Calculated properties

Compound; Theory; Remark; Hopping diffusion barrier in the easiest direction [eV]
individual Cu adatom on Cu(100) with a 25% monolayer coverage of I; RPBE; "not checked against measurements; the added element's arrangement is assumed"; 0.403